First-principles data

Task: estimate the HSE06 result for Ca on the Zr site next to C on the O site in m-ZrO2 (charge -1, spin 1/2, on the O site with 3 Zr at a mean 2.09 Å, about C1 symmetry, nucleus: O with 3 Zr at 2.04 to 2.16 Å, 2.74 Å from the atom with the most spin).
Answer: isotropic hyperfine interaction with the oxygen-17 nucleus -8.20 MHz, anisotropic part b of the ¹⁷O hyperfine interaction (A∥ = a_iso + 2b) -3.80 MHz, spin density integrated over the atom's Voronoi cell 0.030 electrons, local s-channel spin population (PAW-sphere projection) 0.001 electrons and PAW-sphere p spin population of the atom 0.017 electrons

Q: What does HSE06 give for Si on the Hf site next to Ca on the Hf site in m-HfO2 (charge -1, spin 1/2, about C1 symmetry, nucleus: O with 1 Si at 1.73 Å, 1 Hf at 2.24 Å and 1 Ca at 2.78 Å, with the most spin) (remark: this charge is never the stable one)?
A: The isotropic hyperfine interaction with the oxygen-17 nucleus is -71.3 MHz, the anisotropic part b of the ¹⁷O hyperfine interaction (A∥ = a_iso + 2b) is -81.2 MHz, the e²qQ/h for ¹⁷O is 8.20 MHz, the quadrupole asymmetry parameter is 0.62, the spin density integrated over the atom's Voronoi cell is 0.496 electrons and the local s-channel spin population (PAW-sphere projection) is 0.012 electrons.

Q: What does HSE06 give for Hf on Al's site next to interstitial O in alpha-Al2O3 (space group R-3c) (charge +2, spin 1/2, about C1 symmetry, nucleus: O with 1 O at 1.35 Å and 3 Al at 1.90 to 2.14 Å, 1.35 Å from the atom with the most spin)?
A: The isotropic hyperfine interaction with the oxygen-17 nucleus is -14.0 MHz, the anisotropic part b of the ¹⁷O hyperfine interaction (A∥ = a_iso + 2b) is -29.2 MHz, the e²qQ/h for ¹⁷O is -16.4 MHz, the quadrupole asymmetry parameter is 0.40, the spin density integrated over the atom's Voronoi cell is 0.137 electrons and the local s-channel spin population (PAW-sphere projection) is 0.002 electrons.

Q: What does HSE06 give for Ga on Hf's site next to La on Zr's site in HfZrO4 (space group Pc) (polar orthorhombic phase, Hf and Zr in alternate (001) planes, charge -1, spin 1/2, about C1 symmetry, nucleus: O with 2 Zr at 2.04 to 2.17 Å and 1 Hf at 2.13 Å, 2.58 Å from the atom with the most spin) (remark: this charge is never the stable one)?
A: The isotropic hyperfine interaction with the oxygen-17 nucleus is -7.59 MHz, the anisotropic part b of the ¹⁷O hyperfine interaction (A∥ = a_iso + 2b) is -6.76 MHz, the e²qQ/h for ¹⁷O is 1.29 MHz, the quadrupole asymmetry parameter is 0.81, the spin density integrated over the atom's Voronoi cell is 0.038 electrons and the local s-channel spin population (PAW-sphere projection) is 0.001 electrons.

Task: estimate the HSE06 result for F on O's site next to Mg on Ga's site in beta-Ga2O3 (space group C2/m) (charge +1, spin 1/2, on the O site with 3 Ga at a mean 1.91 Å and the Ga site with 6 O at a mean 2.00 Å, about C1 symmetry, nucleus: O with 2 Ga at 1.92 to 2.11 Å and 1 Mg at 2.13 Å, with the most spin).
Answer: isotropic hyperfine interaction with the oxygen-17 nucleus -52.9 MHz, anisotropic part b of the ¹⁷O hyperfine interaction (A∥ = a_iso + 2b) -129 MHz, e²qQ/h for ¹⁷O -14.0 MHz, quadrupole asymmetry parameter 0.40, spin density integrated over the atom's Voronoi cell 0.875 electrons and local s-channel spin population (PAW-sphere projection) 0.013 electrons